We ran rev-vdW-DF2 on Co(tmeda) adsorbed on Co(0001) (tmeda: tetramethylethylenediamine) and found that its shortest Co(adsorbate)–Co(surface) bond length is 2.28 Å, its longest Co–N bond in the adsorbed species is 2.21 Å, its d_C–N of the adsorbed species is 1.48 Å and its intra-adsorbate C–C bond length is 1.51 Å.